First-principles data

Formula, Symmetry, Case, Functional, Remark, Result
HfZrO4 (hafnium zirconate), Pc, "La dopant on a Hf site (La_Hf), polar orthorhombic phase, Hf and Zr in alternate (001) planes, charge 0, spin 1/2, about C1 symmetry, nucleus: Zr with 7 O at 2.05 to 2.23 Å, 3.18 Å from the atom with the most spin", PBEsol on HSE06 geometries, "a lower, rearranged state exists; the defect's images may have set the spin's place", ⁹¹Zr quadrupole coupling constant C_Q 18.0 MHz; spin density integrated over the atom's Voronoi cell -0.005 electrons
baddeleyite (zirconium(IV) oxide), -, "interstitial H (H_i), charge 0, spin 1/2, about C1 symmetry, nucleus: Zr with 7 O at 2.05 to 2.30 Å, 5.71 Å from the atom with the most spin", DD-PBE0 on HSE06 geometries, not checked against measurements; this charge is never the stable one, ⁹¹Zr quadrupole coupling constant C_Q -25.1 MHz